First-principles data

TiCl4 adsorbed on amorphous HfO2 with 6.7 F per nm², coverage 0.84 per nm², intact; r²SCAN+rVV10 (remark: one small patch, and a learned potential made the glass; the surface is metastable, as it has a lower form; a bond of the surface opens); min. d(Cl–Hf), adsorbate Cl to surface Hf: 2.62 Å; min. d(Ti–F), adsorbate Ti to surface F: 2.23 Å; min. d(Ti–O), adsorbate Ti to surface O: 2.05 Å; largest change in d(Ti–Cl) from the free to the adsorbed molecule: 0.305 Å